Computed values

Q: What does r2SCAN give for a (010)-oriented InGaS2 surface (P21/m) (9.2 Å thick)?
A: The IP is 5.04 eV.

Task: estimate the HLE17 result for a nanosheet of cobalt(III) chloride (C2/m) (number of layers: 1).
Answer: IP 9.00 eV

Task: estimate the optPBE-vdW result for a neutral Sc vacancy (next to 5 Cl and 1 Ni) in Sc7NiCl12 (R-3) (40-atom supercell, elemental reference states) (remark: doubtful: it includes the strain energy of another functional's geometry).
Answer: E_f 1.92 eV

Task: estimate the PBEsol result for a (100)-oriented film of dinickel silicide (thickness ≈ 8 Å, Pd substituted for the outermost Ni).
Answer: ⟨dNN⟩ 2.241 angstrom, geometric thickness (center to center of the outermost atoms) 7.398 angstrom and substituent–host nearest-neighbor distance in the film 2.366 angstrom

Task: estimate the BEEF-vdW result for a (100)-oriented La5InSe4 surface (I4/m) (9.7 Å thick).
Answer: DOS near EF (about ±0.2 eV) 0.699 states/eV per atom

Task: estimate the r2SCAN result for a Pt dopant on an In site in delafossite copper indium oxide (1 in every 7 substituted).
Answer: unit cell dimension a 3.304 angstrom, unit-cell parameter c 17.40 angstrom, doped-site bond distance d_avg, averaged over the 6 nearest neighbours 2.063 angstrom and volume change per atom -0.377 %

Q: What does HSE06 give for the (110) surface of Na5Cl4Br (C2/m) (15.1 Å film)?
A: The ⟨dNN⟩ is 2.722 angstrom, the film thickness measured between the outermost atomic centers is 14.39 angstrom and the shortest interatomic distance is 2.548 angstrom.

Q: What does rVV10 give for Sc2SeSTe (Cm) (remark: doubtful: the gap is so narrow that the bands may be inverted)?
A: The electron effective mass is 0.52 m0.

Q: What does PBEsol+DMFT give for a Co dopant on an Ag site in LaAgCdP2 (P3m1) (1 in every 9 substituted)?
A: The largest long-lived d-shell local moment in the paramagnetic state is 1.876 μ_B and the max. d-shell μ_inst is 2.015 μ_B.

Q: What does PBEsol give for the (110) surface of TiTa2Ru4Al (P4/mmm) (4.4 Å film)?
A: The surface energy γ is 2.52 J/m².

Task: estimate the HSE06 result for a (001)-oriented Ti4Nb2Mo surface (P-1) (18.1 Å thick).
Answer: DOS near EF (about ±0.2 eV) 0.942 states/eV per atom

Q: What does r2SCAN give for a (110)-oriented Mg2ZrRh surface (P4mm) (6.9 Å thick)?
A: The work function φ is 3.82 eV.

Task: estimate the LDA result for BaZn2AsSb (P4/nmm).
Answer: volume 22.7 Å3/atom

Q: What does HSE06 give for an In dopant on a vanadium site in Ba2VS4 (P21/m) (1 in every 4 substituted) (remark: doubtful: the cell isn't fully relaxed)?
A: The ΔE_sub is 1.82 eV.

Task: estimate the PBEsol result for Sr2GaTe4 (P21/m).
Answer: volume 32.2 Å3/atom

Q: What does LDA give for MgHfSb (P4/nmm)?
A: The heat of formation is -0.48 eV per atom.

Q: What does HSE06 give for Ag4Al3 (R3m)?
A: The calculated VBM–CBM gap is 0.00 eV.

Q: What does HSE06 give for an Al dopant on a Si site in Na2In2SiS6 (Cc) (1 in every 4 substituted)?
A: The calculated widest gap in the density of states around EF is 1.786 eV, the calculated energy separation between the highest filled and lowest empty states is 1.621 eV, the net spin magnetization integrated over the cell is 1 μ_B and the largest local magnetic moment (spin contribution) is 0.347 μ_B.
Experimentally, undoped Na2In2SiS6 (monoclinic, Cc) has a band gap of 3.27 eV.

Q: What does HSE06 give for SrPtPoO6 (P312)?
A: The unit cell dimension a is 5.346 angstrom, the unit-cell parameter c is 5.406 angstrom, the D_calc is 7.293 g/cm3, the ⟨dNN⟩ is 2.058 angstrom and the shortest interatomic distance is 1.990 angstrom.

Task: estimate the HISS result for a sheet of Ga4TeSeS2 (Pm) (2 layers).
Answer: calculated Eg (direct) 2.362 eV

Task: estimate the PBEsol result for a (001)-oriented VW4Si10 surface (Fmmm) (11.3 Å thick).
Answer: DOS near EF (about ±0.2 eV) 0.513 states/eV per atom

Task: estimate the vdW-DF-C09 result for a Ga dopant on a B site (4-fold site) in potassium octahydrotriborate (Cmcm) (1 in every 12 substituted) (remark: doubtful: it includes the strain energy of another functional's geometry).
Answer: ΔE_sub 0.86 eV

Q: What does PBEsol give for the (10-11) surface of SrRu2O6 (P-31m) (13.5 Å film)?
A: The surface energy γ is 0.69 J/m².

Q: What does HSE06+D3 give for a sheet of Hf2Zr2TiSe10 (Cm) (2 layers)?
A: The ⟨dNN⟩ is 2.628 angstrom, the geometric thickness (center to center of the outermost atoms) is 9.492 angstrom and the mean layer spacing is 6.303 angstrom.

Task: estimate the r2SCAN result for B2 PdCu.
Answer: DOS near EF (about ±0.4 eV) 1.058 states/eV per atom

Q: What does SevenNet-0+D3(BJ) (machine-learned potential) give for a nanosheet of Li2TeCl6 (P-31m) (number of layers: 1)?
A: The heat of formation is -1.29 eV per atom.

Task: estimate the HSE06 result for a neutral Mg vacancy (next to 4 Mg and 12 Zn) in Mg3RuZn8 (P3m1) (36 atoms/cell).
Answer: DOS near EF (about ±0.4 eV) 0.202 states/eV per atom

Task: estimate the PBEsol+DMFT result for SrCaNi4F12 (C2/m).
Answer: largest long-lived d-shell local moment in the paramagnetic state 1.932 μ_B and max. d-shell μ_inst 1.949 μ_B

Q: What does PET-OMat-S (machine-learned potential) give for a (110)-oriented FeCo3Ga2 surface (P4/mmm) (6.0 Å thick)?
A: The surface energy γ is 1.70 J/m².

Q: What does HISS+SOC give for V4NiPd2 (Cmmm)?
A: The volume is 13.5 Å3/atom.

Q: What does HISS give for a (010)-oriented film of BiSb3Te6 (thickness t ≈ 8 Å (ordered-cell indices), S substitution at the outermost Te sites)?
A: The IP is 5.41 eV.

Q: What does PBEsol give for Au2AgIn2 (Pmmn)?
A: The volume is 20.6 Å3/atom.